Simulation summary

trigonal Ba₂N (P3̄1m, trigonal)
functional: time-dependent LDA
main peak of electron energy loss by TDDFT: 26.0 eV

hexagonal ScIr₃B₄ (P6₃/m, hexagonal)
functional: r²SCAN+rVV10
spin polarisation of the current, negative for the minority spin: 0.0 %
root-mean-square Fermi velocity: 4.00 10⁵ m/s
lowest plasma frequency of any direction: 1.81 eV
resistivity times mean free path: 54.0 10⁻¹⁶ Ω m²
resistivity times mean free path, along the best axis: 44.1 10⁻¹⁶ Ω m²
resistivity times mean free path, along the worst axis: 60.9 10⁻¹⁶ Ω m²